First-principles data

1. β-(InxGa1−x)2O3 (x = 0.125)/β-Al1.25In0.5Ga0.25O3 heterojunction, strained to β-Al0.25In0.5Ga1.25O3 (−201): a dielectric-dependent hybrid + SOC CBM of the second layer relative to the first layer 0.714 eV, computed band gap E_g of the first layer 4.60 eV, computed band gap E_g of the second layer 5.48 eV